When the gas-phase reaction SnMe3I → SnMe3 + I is calculated with ωB97M-V//PBE0-D3(BJ), the enthalpy of bond dissociation at 298 K is 285.9 kJ mol⁻¹, the reaction Gibbs free energy at 298 K and 1 bar is 247 kJ mol⁻¹, the reaction Gibbs free energy at 500 K and 1 bar is 219 kJ mol⁻¹ and the reaction Gibbs free energy at 700 K and 1 bar is 192 kJ mol⁻¹.
When the gas-phase reaction Ni(CO)3(NH3) → Ni(CO)3 + NH3 is calculated with ωB97M(2)//PBE0-D3(BJ) (remark: this method missed its lab check), the enthalpy of bond dissociation at 298 K is 102.8 kJ mol⁻¹.
When the gas-phase reaction AsH2(NHMe) → AsH2 + NHMe is calculated with CCSD(T)//PBE0-D3(BJ) (remark: not checked against measurements), the enthalpy of bond dissociation at 298 K is 247.9 kJ mol⁻¹.
When the gas-phase reaction AlMeCl2(AsH3) → AlMeCl2 + AsH3 is calculated with CCSD(T)//PBE0-D3(BJ), the enthalpy of bond dissociation at 298 K is 44.4 kJ mol⁻¹.
We ran r2SCAN-D4//PBE0-D3(BJ) on the gas-phase reaction Si(NMe2)2 → Si(NMe2) + NMe2 (remark: not checked against measurements) and found that its enthalpy of bond dissociation at 298 K is 319.8 kJ mol⁻¹.
When the gas-phase reaction SnF4 → SnF3 + F is calculated with ωB97M(2)//PBE0-D3(BJ), the enthalpy of bond dissociation at 298 K is 446.4 kJ mol⁻¹.
We ran PBE0-D3(BJ) on the gas-phase reaction Pb(NMe2) → Pb + NMe2 (remark: not checked against measurements; spin-orbit coupling is treated only roughly) and found that its enthalpy of bond dissociation at 298 K is 135.1 kJ mol⁻¹ and its entropy of reaction at 298 K and 1 bar is 121 J/(mol K).
We ran r2SCAN-D4//PBE0-D3(BJ) on the gas-phase reaction Zr(NMe2)3(OEt) → Zr(NMe2)2(OEt) + NMe2 (remark: not checked against measurements) and found that its enthalpy of bond dissociation at 298 K is 339.2 kJ mol⁻¹.
When the gas-phase reaction LaCl3(NHMe2) → LaCl3 + HNMe2 is calculated with ωB97M(2)//PBE0-D3(BJ) (remark: not checked against measurements), the enthalpy of bond dissociation at 298 K is 139.6 kJ mol⁻¹.
When the gas-phase reaction RhCl(CO)2 → RhCl(CO) + CO is calculated with PBE0-D3(BJ) (remark: not checked against measurements; spin-orbit coupling is treated only roughly), the enthalpy of bond dissociation at 298 K is 196.3 kJ mol⁻¹ and the entropy of reaction at 298 K and 1 bar is 142 J/(mol K).
When the gas-phase reaction InMe2(NHiPr) → InMe2 + NHiPr is calculated with ωB97M-V//PBE0-D3(BJ) (remark: not checked against measurements), the enthalpy of bond dissociation at 298 K is 295.4 kJ mol⁻¹, the reaction Gibbs free energy at 298 K and 1 bar is 239 kJ mol⁻¹, the reaction Gibbs free energy at 500 K and 1 bar is 198 kJ mol⁻¹ and the reaction Gibbs free energy at 700 K and 1 bar is 156 kJ mol⁻¹.
When the gas-phase reaction GaF3(NH3) → GaF3 + NH3 is calculated with r2SCAN-D4//PBE0-D3(BJ) (remark: this method missed its lab check), the enthalpy of bond dissociation at 298 K is 155.2 kJ mol⁻¹.
We ran r2SCAN-D4//PBE0-D3(BJ) on the gas-phase reaction NbO(NEtMe)3 → NbO(NEtMe)2 + NEtMe (remark: not checked against measurements) and found that its enthalpy of bond dissociation at 298 K is 327.5 kJ mol⁻¹.
When the gas-phase reaction ZrCp(OMe)3 → ZrCp(OMe)2 + OMe is calculated with PBE0-D3(BJ) (remark: not checked against measurements), the enthalpy of bond dissociation at 298 K is 422.9 kJ mol⁻¹ and the entropy of reaction at 298 K and 1 bar is 181 J/(mol K).
We ran CCSD(T)//PBE0-D3(BJ) on the gas-phase reaction ReI3 → ReI2 + I and found that its enthalpy of bond dissociation at 298 K is 198.3 kJ mol⁻¹.
When the gas-phase reaction Ta(NtBu)H3 → Ta(NtBu)H2 + H is calculated with CCSD(T)//PBE0-D3(BJ) (remark: not checked against measurements), the enthalpy of bond dissociation at 298 K is 338.0 kJ mol⁻¹.
We ran r2SCAN-D4//PBE0-D3(BJ) on the gas-phase reaction Y(OEt)3 → Y(OEt)2 + OEt (remark: not checked against measurements) and found that its enthalpy of bond dissociation at 298 K is 430.2 kJ mol⁻¹.
When the gas-phase reaction InH2(OSiMe3) → InH2 + OSiMe3 is calculated with CCSD(T)//PBE0-D3(BJ) (remark: not checked against measurements), the enthalpy of bond dissociation at 298 K is 412.9 kJ mol⁻¹.
We ran CCSD(T)//PBE0-D3(BJ) on the gas-phase reaction ZrCp2(NH2)2 → ZrCp2(NH2) + NH2 (remark: not checked against measurements) and found that its enthalpy of bond dissociation at 298 K is 334.6 kJ mol⁻¹.
We ran PBE0-D3(BJ) on the gas-phase reaction Zr(CH2tBu)Cl3 → ZrCl3 + CH2tBu (remark: not checked against measurements) and found that its enthalpy of bond dissociation at 298 K is 275.7 kJ mol⁻¹ and its entropy of reaction at 298 K and 1 bar is 186 J/(mol K).
We ran CCSD(T)//PBE0-D3(BJ) on the gas-phase reaction Ni(MeCp)2 → Ni(MeCp) + MeCp (remark: not checked against measurements) and found that its enthalpy of bond dissociation at 298 K is 374.5 kJ mol⁻¹.
We ran CCSD(T)//PBE0-D3(BJ) on the gas-phase reaction Zn(CH2SiMe3)Cl → ZnCl + CH2SiMe3 (remark: the same calculation in ωB97M-V missed its lab check) and found that its enthalpy of bond dissociation at 298 K is 334.8 kJ mol⁻¹.
We ran CCSD(T)//PBE0-D3(BJ) on the gas-phase reaction TaHF4 → TaHF3 + F and found that its enthalpy of bond dissociation at 298 K is 590.9 kJ mol⁻¹.
We ran ωB97M(2)//PBE0-D3(BJ) on the gas-phase reaction Ag(MeCp) → Ag + MeCp (remark: not checked against measurements) and found that its enthalpy of bond dissociation at 298 K is 142.4 kJ mol⁻¹.